GGA-PBEsol predicts that YSc3Al3N7 (R3m) (+1.2% biaxial strain in the (0001) plane) has a lattice constant a of 3.128 Å, a lattice constant c of 52.50 Å, a density of 4.511 g/cm³, a mean distance to the nearest neighbour of 2.174 Å, a shortest distance from Al to its first shell of neighbours of 2.119 Å and a longest distance from Al to its first shell of neighbours of 2.145 Å.
r2SCAN+D3(BJ) predicts that Hf₂ZrTaSe₈ (#10) (+0.5% uniaxial strain along [010]) has a lattice constant a of 6.384 Å, a lattice constant b of 3.697 Å, a lattice constant c of 12.39 Å, a density of 7.162 g/cm³, a mean distance to the nearest neighbour of 2.638 Å and a shortest distance from Ta to its first shell of neighbours of 2.609 Å.
r²SCAN predicts that HfSnS₄ (#65) (-2.4% biaxial strain in the (001) plane) has a lattice constant a of 8.293 Å, a lattice constant b of 8.415 Å, a lattice constant c of 3.817 Å, a density of 5.305 g/cm³, a mean distance to the nearest neighbour of 2.508 Å and a shortest distance from S to its first shell of neighbours of 2.505 Å.
GGA-PBEsol predicts that MgZnTe2 (R3m) has a lattice constant a of 4.404 Å, a lattice constant c of 21.82 Å, a density of 4.689 g/cm³, a mean distance to the nearest neighbour of 2.670 Å, a shortest distance from Mg to its first shell of neighbours of 2.741 Å and a longest distance from Mg to its first shell of neighbours of 2.790 Å.
GGA-PBEsol predicts that a sheet of Ti2Sn2S7Se (+1.6% uniaxial strain along a shortest lattice vector) has a lattice constant a of 6.367 Å, a lattice constant b of 6.927 Å, a mean distance to the nearest neighbour of 2.459 Å, a height between the outermost atoms of 3.024 Å, a shortest distance from Ti to its first shell of neighbours of 2.370 Å and a longest distance from Ti to its first shell of neighbours of 2.633 Å.
In the lab, VN (Fm-3m) shows a = 4.137 Å (fcc) and a density of 6.13 g/cm³ (face-centred cubic). r²SCAN gives δ-vanadium nitride a lattice constant a of 4.106 Å, a density of 6.232 g/cm³ and a mean distance to the nearest neighbour of 2.053 Å.
GGA-PBEsol gives ScGaAl2N4 (Pm) a lattice constant a of 5.100 Å, a lattice constant b of 3.222 Å, a lattice constant c of 5.631 Å, a density of 4.032 g/cm³, a mean distance to the nearest neighbour of 1.915 Å and a β of the conventional cell of 90.53 °.
PBE+U gives Ni₂PO₅ (#141) a lattice constant a of 5.359 Å and a lattice constant c of 12.08 Å.